Simulation summary

Within r2SCAN, Sc6RuTe2 in P-62m is found to have a Te 5p orbital occupancy per atom of 4.6 and a normalized first moment of the occupied Te 5p projected density of states about E_F of -4.65 eV.
Recoil-free γ-ray resonance absorption by iridium-193 in Co5FeIr6 in P2/m was studied in r2SCAN, where its site-averaged isomer shift δ_IS (rel. to Ir metal) equals 0.55 mm/s.
Within r2SCAN+rVV10, Ce3K3S8Ti in R-3m is found to have an absolute value of eQV_zz/h at the titanium nucleus of 4.25 MHz and a highest ν_NQR(Ti) of 0.912 MHz.
Within r2SCAN+rVV10 shifted to the HSE06 gap, C4H5O2N3 in P21 is found to have a n_∞ of 1.77, an optical permittivity ε_opt of 3.12, a RI at 589 nm of 1.80, a static electronic birefringence of 0.232, a Δn at 589 nm of 0.250 and a constringence of 30.
Within r2SCAN+U shifted to the HSE06 gap, brownmillerite-type GaMnO5Sr2 is found to have a lowest photon energy with direct absorption coefficient α_dir ≥ 1 μm⁻¹ of 3.19 eV, a calculated energy difference ΔE (absorption onset minus band gap) of 0.31 eV, a lowest photon energy with direct absorption coefficient α_dir ≥ 10 μm⁻¹ of 3.84 eV, a direct optical absorption coefficient α at λ = 589 nm of 0.00 per μm and a theoretical maximum power conversion efficiency of a 0.5 μm thick solar cell from direct absorption of 2.6 %.
INiTh in C2/m was studied in r2SCAN+rVV10, where its Ni 3d orbital occupancy per atom equals 8.8, its normalized first moment of the occupied Ni 3d projected density of states about E_F equals -2.25 eV, its Th 6d orbital occupancy per atom equals 2.8, its normalized first moment of the occupied Th 6d projected density of states about E_F equals -2.79 eV, its Th 5f orbital occupancy per atom equals 0.5 and its normalized first moment of the occupied Th 5f projected density of states about E_F equals -2.23 eV.
Fr4O4Pt in I4/m was studied in HSE06, where its maximum absolute site-projected moment within Pt spheres equals 0.69 Bohr magnetons and its maximum absolute site-projected moment within O spheres equals 0.27 Bohr magnetons.
PuPb3 in Pm-3m was studied in r2SCAN, where its Pb 6p orbital occupancy per atom equals 2.2 and its normalized first moment of the occupied Pb 6p projected density of states about E_F equals -2.46 eV.
Au6InGa in P4/mmm was studied in r2SCAN, where its shear modulus of elasticity equals 8.3 GPa, its elastic modulus (E) equals 24.4 GPa, its Poisson ratio (ν) equals 0.47, its density equals 15.9 g/cm³, its bulk modulus (K) equals 130 GPa and its universal elastic anisotropy (A_U) equals 1.2.
CsFH2Sr in P4/mmm was studied in r2SCAN, where its average Cs Bader charge equals 0.82 e, its average Sr Bader charge equals 1.58 e, its average H Bader charge equals -0.76 e and its average F Bader charge equals -0.88 e.
Within r2SCAN, TaW3Mo8 in Cmmm is found to have a bare Drude plasma energy of 7.22 eV, a lowest unscreened intraband plasma energy over electric-field directions of 7.14 eV, an energy of the lowest plasmon mode of 10.94 eV, a solar absorptance at zero transmittance of 35 %, a visible light transmittance of a 10 nm film of 15 % and a bandwidth of hyperbolic dispersion of 0.00 eV.
Mn3Nb2Ru in P63/mmc was studied in r2SCAN, where its shear modulus of elasticity equals 89.4 GPa, its elastic modulus (E) equals 226 GPa, its Poisson ratio (ν) equals 0.26, its density equals 8.46 g/cm³, its bulk modulus (K) equals 158 GPa and its universal elastic anisotropy (A_U) equals 0.07.
Within r2SCAN+U, K4MnMo3O12 in P-1 is found to have an a-axis electron effective mass of 3.7 m_0.
CuRhSi in P4/nmm was studied in r2SCAN, where its Rh 4d orbital occupancy per atom equals 8.5, its normalized first moment of the occupied Rh 4d projected density of states about E_F equals -3.30 eV, its Cu 3d orbital occupancy per atom equals 9.7, its normalized first moment of the occupied Cu 3d projected density of states about E_F equals -4.30 eV, its Si 3p orbital occupancy per atom equals 2.9 and its normalized first moment of the occupied Si 3p projected density of states about E_F equals -5.04 eV.
BiBr6Sc in C2 was studied in r2SCAN with spin–orbit coupling, where its r²SCAN bandgap including SOC equals 2.66 eV.
Within r2SCAN+rVV10, C5H5Cl2CuNO in P21/c is found to have a ratio of bulk to shear moduli (K/G) of 1.99, a v_l of 3.33 km/s, a S-wave velocity V_S of 1.83 km/s, an average sound velocity of 2.04 km/s, a Debye temperature of 265 K and a minimal lattice thermal conductivity (k_min) of 0.74 W m⁻¹ K⁻¹.
Within r2SCAN, RbK2AmV2O8 in P-3m1 is found to have an absolute value of eQV_zz/h at the potassium nucleus of 1.45 MHz, a highest ν_NQR(K) of 0.726 MHz, a vanadium electric field gradient (V_zz) of -2.64 ×10²¹ V/m², an asymmetry parameter η of the V EFG tensor of 0.00, an absolute value of eQV_zz/h at the vanadium nucleus of 3.32 MHz and a highest ν_NQR(V) of 0.712 MHz.
Within r2SCAN, Co3Ni7 in Amm2 is found to have a shear modulus of elasticity of 106 GPa, an elastic modulus (E) of 274 GPa, a Poisson ratio (ν) of 0.29, a density of 9.21 g/cm³, a bulk modulus (K) of 218 GPa and a universal elastic anisotropy (A_U) of 1.1.
Within r2SCAN, MgNi14Ir in Amm2 is found to have an atomic volume of 11.1 Å³/atom.
Bi2Pd9V in P4/mmm was studied in r2SCAN, where its largest magnetic moment from the spin density integrated over an atomic sphere equals 1.92 Bohr magnetons.
Within r2SCAN+rVV10, recoil-free γ-ray resonance absorption by ruthenium-99 in BaRuSb2 in Cmcm is found to have a Ru isomer shift δ (vs. Ru metal) of -0.48 mm/s, a nuclear quadrupole coupling constant of ruthenium of 0.08 mm/s, a ruthenium electric field gradient (V_zz) of 0.97 ×10²¹ V/m² and an asymmetry parameter η of the Ru EFG tensor of 0.09.
MnS3TlV in Cmcm was studied in r2SCAN, where its n-type DOS effective mass equals 3.4 m_0, its effective DOS N_c (T = 300 K) equals 1.6e+20 cm^-3, its CB1–CB2 separation within the CBM spin channel equals 0.20 eV, its valence-band hole effective mass equals 1.9 m_0, its density of states effective mass of holes equals 3.5 m_0 and its 300 K effective density of valence-band states N_V equals 1.6e+20 cm^-3.
Within r2SCAN, HfAgIn2 in P4/mmm is found to have an interband ε_2 at 0.5 eV of 22, an interband ε_2 at 0.75 eV of 23, an interband ε_2 at 1 eV of 28, an interband ε_2 at 1.25 eV of 27, an interband ε_2 at 1.5 eV of 26 and an interband ε_2 at 2 eV of 29.
Within r2SCAN, CHf4NSn2 in P-3m1 is found to have a reflectance trough wavelength of 550 nm and a reflectance at the dip minimum of 48 %.